Simulation summary

## amorphous In-Zn mixed oxide with a molar In-to-Zn ratio of 5:1, In atom (bonded to 5 O at 2.07 to 2.26 Å), sample 2, generated by quenching, no defect introduced
r²SCAN results
remark: such values missed their lab check, which had only other elements; a learned potential made the glass
nuclear quadrupole interaction constant C_Q(¹¹⁵In): -191 MHz
quadrupolar asymmetry: 0.44

## HCl-treated amorphous InGaZnO₄ (bare before treatment, 12.0 HCl/nm² adsorbed), lateral cell area of 1.16 nm²
r²SCAN+rVV10 results
remark: a rebuilt layer, which a real surface needn't reach; from a provisional projection; one patch of a glass that a learned potential made
average H–O ICOHP of added H bonded to 1 O: -9.08 eV
avg. H-O bond order from ICOBI, added H on 1 O: 0.73

## Σ73 (11 5 0)[001] symmetric tilt grain boundary in bcc Mo
RPBE results
remark: not checked against measurements
work of separation, W_sep: 3.80 J/m²

## gallium- and antimony-doped TiO₂ anatase (2 Ga and 2 Sb in place of titanium in 8 formula units), most stable configuration found, fully relaxed cell, P2 symmetry, ideal anatase axes with a ≤ b
DFT-LDA results
remark: not checked against measurements
lattice constant a: 3.790 angstrom
b: 3.790 angstrom
lattice constant c: 9.654 angstrom
volume per f.u.: 34.67 Å³
max. cell-angle deviation from 90°: 0.4 degrees